Simulation summary

With SCAN, we obtain for IrCoNiAl3 (P3m1) a mean density of states in a window of roughly ±0.2 eV centred on E_F of 0.279 states/eV per atom, a spin polarisation in the vicinity of the Fermi level of 43.90 % and a largest local spin magnetic moment μ_spin of 1.255 μB.
Calculations on In (Im-3m) with RPBE yield a mean density of states in a window of roughly ±0.2 eV centred on E_F of 0.497 states/eV per atom and a mean magnitude of the group velocity on the Fermi surface of 13.78 10⁵ m/s.
With GGA-PBEsol, we obtain for Co2Ag (I4/mmm) a mean density of states in a window of roughly ±0.2 eV centred on E_F of 0.812 states/eV per atom, a mean magnitude of the group velocity on the Fermi surface of 3.590 10⁵ m/s, a spin polarisation in the vicinity of the Fermi level of -60.37 % and a largest local spin magnetic moment μ_spin of 1.629 μB.
With GGA-PBEsol, we obtain for NbAg (P4/mmm) a mean density of states in a window of roughly ±0.2 eV centred on E_F of 0.984 states/eV per atom and a mean magnitude of the group velocity on the Fermi surface of 5.139 10⁵ m/s.
Calculations on WMoP2Cl2 (P-6m2) with GGA-PBEsol yield a mean density of states in a window of roughly ±0.2 eV centred on E_F of 0.707 states/eV per atom.
With WC, we obtain for ZrRuSi (P-62m) (+6.75% shear strain between [1-100] and [11-20]) a mean density of states in a window of roughly ±0.2 eV centred on E_F of 0.458 states/eV per atom.
With SCAN, we obtain for Ca2WReO6 (Fm-3m) a mean density of states in a window of roughly ±0.2 eV centred on E_F of 0.296 states/eV per atom.
Calculations on Pd3Ru2NiSi3 (Pm) with vdW-DF-C09 yield a mean density of states in a window of roughly ±0.2 eV centred on E_F of 0.594 states/eV per atom.
Calculations on NaLiPd6 (C2/m) (-1% biaxial strain in the (001) plane) with r²SCAN yield a mean density of states in a window of roughly ±0.2 eV centred on E_F of 1.097 states/eV per atom, a strain energy E_s of 1.418 meV atom⁻¹ and an average in-plane stress (σ_xx + σ_yy)/2 (tensile > 0) of -1.445 GPa.
With optB88-vdW, we obtain for CoNi2Cu (P2/m) a mean density of states in a window of roughly ±0.2 eV centred on E_F of 1.300 states/eV per atom, a mean magnitude of the group velocity on the Fermi surface of 2.370 10⁵ m/s, a spin polarisation in the vicinity of the Fermi level of -71.42 % and a largest local spin magnetic moment μ_spin of 1.585 μB.
Calculations on ScHfCo4 (F-43m) with revPBE yield a mean density of states in a window of roughly ±0.2 eV centred on E_F of 1.081 states/eV per atom.
Calculations on FeCoPtNi (Pmmm) with WC yield a mean density of states in a window of roughly ±0.2 eV centred on E_F of 0.709 states/eV per atom, a spin polarisation in the vicinity of the Fermi level of -51.84 % and a largest local spin magnetic moment μ_spin of 2.850 μB.